one magnesium atom incorporated on the molybdenum sublattice of tetragonal MoSi<sub>2</sub> at 1.1 Å below the silicon-terminated (112) face, Mg does not stay on-site when relaxed by rev-vdW-DF2 (remark: this method missed its lab check on pure metals) → reaction energy ΔE for host + Mg(s) → Mg-substituted host + Mo(s) 2.21 eV, ΔE<sub>seg</sub> (this site minus the equivalent site at 5.0 Å depth) -0.62 eV
the reaction Al(dmap)I* → Al(dmap)* + I* on Al-terminated θ-CuAl2(001), dmap: 1-dimethylamino-2-propoxide by harmonic transition-state theory on optB88-vdW//rev-vdW-DF2 (remark: the same calculation in rev-vdW-DF2 missed its lab check on barriers; a lower minimum than the products' lies just after the saddle) → lg(k<sub>rev</sub>/s⁻¹) at 300 °C, site-normalised, unit coverages 12.6
additional In atom in organosilicate glass (SiCOH) containing one CH3 group for every three Si, most stable site in each amorphous cell, cell-averaged by HSE06 on r²SCAN geometries (remark: not checked against measurements; the glass is a bond-switching model) → transition level ε(2+/1+) measured from the VBM 0.22 eV, transition level ε(1+/0) measured from the VBM 5.21 eV
Si<sub>30</sub>C<sub>10</sub>O<sub>55</sub>H<sub>30</sub> supercell representing OSG (SiCOH) with 1 terminal methyl per 3 Si, reaction Si-O + H2O → Si-OH + H-O of one molecule with one Si-O bond, attack at the Si of one SiO4 unit, 1.6 Å bond taken as typical, leaving O shared by 2 Si with a bridging angle of 164° by r²SCAN+rVV10 (remark: not checked against measurements; the glass is a bond-switching model) → encounter complex energy relative to the infinitely separated molecule and glass -0.41 eV